{"formula": "β-Si3N4", "sg": "P63/m", "case": "vacancy of Si next to interstitial H, net spin 1 μB at charge -2 and 0 μB at charge -3", "xc": "HISS", "remark": "one charge is never the lowest (negative U); from an extrapolated curve; such barriers missed their lab check, and real ones can be far lower", "classical capture barrier from the configuration-coordinate curves (hole capture at charge -3) [eV]": 1.25}
{"formula": "amorphous InGaZnO4 of low density (5.24 g/cm³)", "case": "O atom (bonded to 3 In and 1 Zn; 3.51 Å from the defect) at an O vacancy with one H 3.9 Å away (charge -1; as H on metal; the missing O was bonded to 2 In and 1 Ga; the metals nearest to the vacant site are In at 1.6 Å, In at 2.0 Å, In at 2.9 Å, In at 3.5 Å and Ga at 3.5 Å)", "xc": "DFT (r2SCAN)", "remark": "such values missed their lab check; a learned potential made the glass; metals trap two of the electrons, and in HSE06 such forms are almost never as stable as charge +1", "quadrupole coupling C_Q of ¹⁷O [MHz]": 1.93, "field-gradient asymmetry η": 0.74}
{"formula": "cubic ZnSe", "case": "point defect Fe_Zn, in its lowest form at each charge", "xc": "hybrid DFT (HSE06)", "remark": "not checked against measurements", "isotropic principal value of the elastic dipole (positive if it expands the crystal) (charge +1, Fermi level at the valence band top) [eV]": 1.4}
{"formula": "monoclinic HfO2", "sg": "P21/c", "case": "W_Hf-Al_Hf pair, charge 0, spin 1/2, about C1 symmetry, nucleus: O with 1 W at 1.99 Å and 2 Hf at 2.09 to 2.15 Å, 1.99 Å from the atom with the most spin", "xc": "DD-PBE0 on HSE06 geometries", "isotropic ¹⁷O hyperfine coupling a [MHz]": -1.01, "axial ¹⁷O hyperfine coupling b (A∥ = a + 2b) [MHz]": -4.63, "quadrupole coupling eQVzz/h of ¹⁷O [MHz]": -2.93, "net spin on the atom (in its Voronoi cell) [electrons]": 0.032}
{"formula": "α-cristobalite SiO2(101) with 4.9 single silanols per nm²", "case": "etch step (*O)SiF3 + ClF3(g) → *OClF2 + SiF4(g) (ClF3 breaking the last Si-O back bond; once the site has reacted with 2 HF), 1.63 nm² cell", "xc": "HSE06-D3(BJ)//r2SCAN+rVV10", "remark": "not checked against measurements", "adsorption energy before reaction (negative if bound) [eV]": -0.37, "reaction energy (from the separated reactants to the separated products) [eV]": -0.01, "reaction energy (from the separated reactants to the separated products, at the best site found) [eV]": -0.47, "reaction energy (from the separated reactants to the adsorbed products, before desorption) [eV]": -0.22}
{"formula": "non-crystalline Ga-Zn oxide of metal composition Ga:Zn = 5:1", "case": "O atom (neighbours Ga at 1.85 Å (which has 5 O), Ga at 1.87 Å (4 O), Ga at 2.02 Å (5 O); 1.45 Å from the defect) at an O vacancy (charge +2; the missing O was bonded to 3 Ga; nearest metals Ga at 1.8 Å, Ga at 2.0 Å, Ga at 2.4 Å, Ga at 3.2 Å and Ga at 3.2 Å)", "xc": "DFT (r2SCAN)", "remark": "not checked against measurements; a learned potential made the glass; without the cell's charged background, about 0.2 eV higher per unit of positive charge; with the core hole its sign may differ", "initial-state O 1s binding-energy shift (relative to its element's mean in the defect-free film) [eV]": 0.23, "initial-state O 1s binding-energy shift (relative to the same atom without the defect) [eV]": 0.55}
{"formula": "bare Si(100) in the p(2×2) buckled-dimer reconstruction", "case": "surface Si atom (bonded to 3 Si, and to N of the adsorbate; 0.2 Å below the adsorbate-free surface's top heavy atom) beside reacted SiH2(NEt2)2 (split into C4H12NSi (on Si) and C4H10N (on Si)), coverage 0.42 per nm²", "xc": "r2SCAN+rVV10", "remark": "other products may be lower", "shortest bond length Si-Si [Å]": 2.37, "longest bond length Si-Si [Å]": 2.42, "bond length Si-N (to the adsorbate) [Å]": 1.74}
{"formula": "In2O3:Nb (Ia-3, [Nb] = 9.5×10²⁰ cm⁻³, 3.12% of In sites)", "case": "periodic array of neutral dopants, site beside 6 O, at the undoped r2SCAN lattice, site symmetry 2, no spin-orbit coupling", "xc": "HSE06 on r2SCAN geometries", "remark": "not checked against measurements; another form is close in energy, and other methods may prefer it", "Fermi level above the conduction band edge (undoped host with as many electrons in jellium) [eV]": 1.783}
{"formula": "gaseous SbCl2(NEtMe)", "case": "name: dichloro(ethylmethylamido)antimony", "xc": "ωB97M-V//ωB97X-D3(BJ)", "remark": "not checked against measurements; the ion is at best metastable", "adiabatic ionization energy [eV]": 8.02}
{"formula": "individual V adatom on the (110) face of vanadium", "xc": "transition-state theory on PBEsol", "remark": "the same calculation in r2SCAN+rVV10 missed its lab check on barriers; functionals disagree on its spin; only a scale, as the barrier is under 3 kT", "rate per path of hopping in the easiest direction (250 °C) [s⁻¹]": 1.6e+11, "rate per path of hopping in the easiest direction (400 °C) [s⁻¹]": 3e+11}
{"formula": "H/AlN(0001)", "case": "reaction Ga(C2H5)3(g) + H* → Ga(C2H5)2* + C2H6(g) (exchange with a surface group; the molecule's C atom bonds to the surface group's H atom, and the rest of the molecule stays on the surface) at a surface Al atom, H on three top atoms in four, 1.00 nm² cell", "xc": "rev-vdW-DF2//r2SCAN+rVV10", "remark": "not checked against measurements; other bonds change too", "reaction energy (from the separated reactants to the separated products) [eV]": -2.36, "reaction energy (from the separated reactants to the adsorbed products, before desorption) [eV]": -2.89, "desorption energy of the gaseous product [eV]": 0.53}
{"formula": "SnSSe over HfSe2 (S, Sn and Se planes from the bottom up) under AbC AcB-to-AbC BaC sliding", "case": "sites lettered from the bottom, anions in capitals, strained to a common lattice", "xc": "rev-vdW-DF2", "remark": "not checked against measurements", "lattice constant [Å]": 3.746}